With HSE06, we obtain for SrAl<sub>2</sub>S<sub>4</sub> (I422) a computed smallest direct gap of 5.033 eV.

Calculations on Ag<sub>2</sub>Cu<sub>2</sub>TiTe<sub>4</sub> (I-42m) (-1.5% biaxial strain in the (001) plane) with HSE06 yield a computed smallest direct gap of 1.783 eV, an energy relative to the unstrained cell of 2.185 meV/atom and a mean in-plane stress, positive in tension of -0.877 GPa.